Ba1 Ca2 Cu3 O9 Sr1 Tl1 [Pm, monoclinic] was studied in r2SCAN meta-GGA, where its formation energy from the elements equals -1.89 eV/atom.
Within r2SCAN meta-GGA, Ge3 Sr2 Zn1 [Fmmm, orthorhombic] is found to have a formation energy from the elements of -0.58 eV/atom.
Fe1 Ni1 O6 Si2 [C2/c, monoclinic] was studied in r2SCAN+U, where its formation energy from the elements equals -2.43 eV/atom.
Within r2SCAN meta-GGA, Eu3 O6 V1 [Cmc2₁, orthorhombic] is found to have a formation energy from the elements of -3.17 eV/atom.
Ta2P [Pnnm] was studied in r2SCAN meta-GGA, where its formation energy from the elements equals -0.82 eV/atom.
F5 Fr1 Pd1 [Imma, orthorhombic] was studied in r2SCAN meta-GGA, where its formation energy from the elements equals -1.93 eV/atom.
Ag1 Co1 Ge1 Sr1 [P4/nmm, tetragonal] was studied in r2SCAN meta-GGA, where its formation energy from the elements equals -0.26 eV/atom.
Within r2SCAN meta-GGA, Pt4 Sc2 Si3 Zn1 [P4̄m2, tetragonal] is found to have a formation energy from the elements of -0.98 eV/atom.
Within r2SCAN meta-GGA, BaPtSeO6 [P312] is found to have a formation energy from the elements of -1.34 eV/atom.
ZnIrAsO6 [P-31c] was studied in r2SCAN meta-GGA, where its formation energy from the elements equals -1.15 eV/atom.
Ag1 Au4 Pd3 [I4/mmm, tetragonal] was studied in r2SCAN meta-GGA, where its formation energy from the elements equals -0.12 eV/atom.
Within r2SCAN meta-GGA, C15 LuFe₂ [Fd3̄m, cubic] is found to have a formation energy from the elements of -0.06 eV/atom.
Fe2 Ni5 Pt2 [C2/m, monoclinic] was studied in r2SCAN meta-GGA, where its formation energy from the elements equals -0.09 eV/atom.
Within r2SCAN meta-GGA, Cu5 Ga1 Pd6 [Cmmm, orthorhombic] is found to have a formation energy from the elements of -0.29 eV/atom.
Dy1 N2 Pa1 Se1 [I4mm, tetragonal] was studied in r2SCAN meta-GGA, where its formation energy from the elements equals -2.06 eV/atom.
La2 Rh1 Si3 [Fmmm, orthorhombic] was studied in r2SCAN meta-GGA, where its formation energy from the elements equals -0.98 eV/atom.
Within r2SCAN meta-GGA, Ag1 S1 Sc1 Se1 [Cm, monoclinic] is found to have a formation energy from the elements of -1.35 eV/atom.
Cr1 O8 Rb3 V2 [P3̄m1, trigonal] was studied in r2SCAN+U, where its formation energy from the elements equals -2.39 eV/atom.
Ge3 La2 Pd1 [Fmmm, orthorhombic] was studied in r2SCAN meta-GGA, where its formation energy from the elements equals -0.98 eV/atom.
Ga4 Ti3 Zn2 [C2/m, monoclinic] was studied in r2SCAN meta-GGA, where its formation energy from the elements equals -0.39 eV/atom.
Within r2SCAN meta-GGA, Pt1 S8 V4 [P6₃/mmc, hexagonal] is found to have a formation energy from the elements of -0.95 eV/atom.
Within r2SCAN+rVV10, Cd2 K2 Se1 Te2 [C2/m, monoclinic] is found to have a formation energy from the elements of -0.93 eV/atom.
Within r2SCAN meta-GGA, Ag1 Cd1 F6 Y1 [P4₂nm, tetragonal] is found to have a formation energy from the elements of -2.99 eV/atom.
Au1 La2 Rh3 Sn4 [P4̄m2, tetragonal] was studied in r2SCAN meta-GGA, where its formation energy from the elements equals -0.76 eV/atom.